monoclinic Bi2 Ca1 O4 [C2/m]; GGA-PBEsol; ε_s: 27
BaAlInSe2Te2 [Ama2]; GGA-PBEsol; ε_s: 12
monoclinic O8 Sc4 Sn1 [C2/m]; r²SCAN; ε_s: 12
monoclinic La2 Mg1 O6 Ti1 [C2/m], +2.4% uniaxial deformation along [001]; GGA-PBEsol; ε_s: 39 [lab value: unstrained La(Mg0.5Ti0.5)O3 (alloy, P21/c): static permittivity 29 (ceramic, at microwave frequency)]
monoclinic Ga1 Ge1 K1 S2 Se2 [C2]; r²SCAN; ε_s: 8
HfZr2PbO8 [I-42m]; GGA-PBEsol; ε_s: 67
hexagonal Ba1 O1 S1 Zn1 [P63mc]; PBEsol+U; ε_s: 12
tetragonal Al2 Ga1 In2 P5 [I-4m2]; GGA-PBEsol; ε_s: 12